DFT results

H2O adsorbed on α-cristobalite SiO2(101) with 4.9 single silanols per nm², coverage 0.61 per nm², intact by r²SCAN+rVV10 -> shortest hydrogen bond (O-H···O, from the adsorbate's H to the acceptor) 1.80 Å, largest change in O-H bond length on adsorption 0.021 Å